Computed values

At the r2SCAN molecular dynamics level, a recoil event initiated on the oxygen sublattice of InGaZnO₄ (layered Ga/Zn-ordered phase, axes b < a < c, first shell 1 Ga and 3 In, N = 182, 0 K, initial velocity along [-0.93 1 -0.13], 51° from the nearest neighbour bond, O atom 3.3 Å along the track at 0.7 Å impact parameter) (remark: this method missed its lab check in oxides; may be off, as a trajectory didn't conserve energy well; from the kinematics of one head-on collision with a free atom) shows a minimum xenon ion kinetic energy to reach the recoil threshold for any stable defect of 50.9 eV and a threshold electron energy for any lasting knock-on damage of 128 keV. According to r2SCAN molecular dynamics, a recoil event initiated on the antimony sublattice of AlSb (F4̄3m) (primary knock-on atom with 4 bonds to Al, directed along [1 0.08 0.09], 55° from head-on with a bonded neighbor, aimed 1.6 Å wide of the Al atom 4.9 Å ahead, 144-atom system at 0 K) (remark: not checked against measurements; from the kinematics of one head-on collision with a free atom) has a minimum xenon ion kinetic energy to reach the recoil threshold for any stable defect of 13.7 eV and a threshold electron energy for any lasting knock-on damage of 508 keV.